| compound | space group | theory | net magnetic moment μ [Bohr magnetons per atom] |
|---|---|---|---|
| Rh3Ge2 | Pnma | r²SCAN | 0.0 |
| orthorhombic perovskite O<sub>3</sub>ScV | - | HSE06 | 0.0 |
| In<sub>2</sub>Sn<sub>2</sub>Te<sub>3</sub> | R-3m | r2SCAN+rVV10 | 0.0 |
| B<sub>6</sub>Bi<sub>3</sub>Cs<sub>4</sub>Sb<sub>8</sub> | F23 | HSE06 | 0.0 |
| ordered Hg<sub>0.5</sub>Zn<sub>0.5</sub>S | I-42d | r²SCAN | 0.0 |
| SbTa<sub>2</sub>W | P4<sub>2</sub>/mmc | r2SCAN+rVV10 | 0.0 |
| Ba<sub>4</sub>Cu<sub>3</sub>Pd<sub>3</sub> | R3m | r2SCAN+rVV10 | 0.0 |
| Bi<sub>2</sub>In<sub>2</sub>Se<sub>5</sub> | P-3m1 | r2SCAN+rVV10 | 0.0 |
| rhombohedral KIO3 | R3m | r²SCAN | 0.0 |
| 2H beta-gallium selenide | - | r²SCAN | 0.0 |
| In<sub>8</sub>Pb<sub>2</sub>Tl | C2/m | r²SCAN | 0.0 |
| O<sub>4</sub>PtV | Pc | r2SCAN+U | 0.0 |